DFT results

| formula | space group | system | method | remark | result |
|---|---|---|---|---|---|
| LaMg3Cu | P21/m | - | r2SCAN meta-GGA | - | C_abs/V of a small sphere in water (400–700 nm) 20 μm²/μm³; C_abs/V of a small sphere in water (700–1350 nm) 3.9 μm²/μm³ |
| C54 TiGe2 | Fddd | - | r2SCAN meta-GGA | - | real part of the relative permittivity at 633 nm 5.9; imaginary part of the dielectric constant at a wavelength of 633 nm 22 |
| MgAg2Au3 | No. 65 | - | r2SCAN meta-GGA | - | intensity reflection coefficient at 450 nm 70 %; intensity reflection coefficient at 550 nm 75 %; intensity reflection coefficient at 633 nm 83 %; intensity reflection coefficient at 650 nm 84 % |
| ZnSn | No. 194 | - | r2SCAN meta-GGA | - | Zn–Zn nearest-neighbor distance 2.59 angstrom; minimum Zn–Sn interatomic distance 2.86 angstrom |
| Ta2PtSe7 | C2/m | - | r2SCAN+rVV10 | - | G 23.6 GPa; E-modulus 59.1 GPa; Poisson's ratio 0.25; density 8.23 g/cm3; inverse volume compressibility 31.6 GPa; universal anisotropy index (5G_V/GR + KV/KR − 6) 4.3 |
| HgIr2S4 | No. 227 | - | r2SCAN meta-GGA | - | convex hull distance ΔE_hull 0.0 meV per atom; energy of cohesion 4.26 eV per atom; density 8.82 g/cm3; formation energy per atom including spin-orbit coupling -0.481 eV per atom |
| CaAgSF | No. 129 | - | r2SCAN shifted to the HSE06 gap | - | computed blueshift of the absorption onset from the bandgap 0.03 eV; lowest photon energy with direct absorption coefficient α_dir ≥ 10 μm⁻¹ 3.91 eV; direct absorption coefficient at 589 nm 0.00 per μm; η_max of an ideal 0.5 μm thick solar cell (direct transitions only) 15.0 % |
| Ca3Pd7Si4 | No. 12 | - | r2SCAN meta-GGA | - | ρλ along the worst axis 30.6 ×10⁻¹⁶ Ω m² |
| AgTaP2O6(P2O7) | No. 19 | - | r2SCAN shifted to the HSE06 gap | - | lowest photon energy with direct absorption coefficient α_dir ≥ 1 μm⁻¹ 3.74 eV; computed blueshift of the absorption onset from the bandgap 0.05 eV; lowest photon energy with direct absorption coefficient α_dir ≥ 10 μm⁻¹ 5.92 eV; direct absorption coefficient at 589 nm 0.00 per μm; η_max of an ideal 0.5 μm thick solar cell (direct transitions only) 0.4 % |
| V3Pd13 | No. 38 | - | r2SCAN meta-GGA | - | avg. Bader charge (V) 1.25 e; avg. Bader charge (Pd) -0.29 e |
| rubidium zinc phosphate | No. 4 | - | r2SCAN meta-GGA | - | density-of-states mass of conduction electrons 0.48 mₑ; Nc at 300 K 8.4e+18 cm⁻³; spacing of the two lowest CBs 1.70 eV; hole effective mass 4.7 mₑ; effective hole mass for density of states calculations 7.4 mₑ; valence-band effective DOS at 300 K 5.1e+20 cm⁻³ |
| Rb4AgAuBi2 | No. 12 | - | r2SCAN+rVV10 | - | average Bader volume of Rb 31.8 Å^3; average Bader volume of Ag 34.6 Å^3; average Bader volume of Au 39.0 Å^3; average Bader volume of Bi 51.9 Å^3 |
| Ta3In | No. 123 | - | r2SCAN meta-GGA | metallic, and in good metals electrons carry most of the heat | electronic contribution to the thermal conductivity at 300 K (Wiedemann–Franz law) 26 W/m·K; B/G 2.07; longitudinal elastic wave velocity (vl) 4.37 km/s; transverse acoustic velocity 2.37 km/s; vm 2.64 km/s; T_Debye 296 K; κ_min 0.72 W/m·K |
| BaMg3Zn | No. 11 | - | r2SCAN meta-GGA | - | formation energy from the elements -0.07 eV per atom |
| Cs3Dy2YS6 | No. 12 | - | HSE06 hybrid DFT | 4f levels left out | computed direct gap Eg^dir 3.36 eV |
| EuMgCdTl | F-43m | 151Eu Mössbauer spectrum | r2SCAN meta-GGA | - | Eu IS vs. EuF3 -9.0 mm/s; eQV_zz(Eu) 0.32 mm/s; europium electric field gradient (Vzz) 0.25 ×10²¹ V/m²; ηQ(Eu) 0.00 |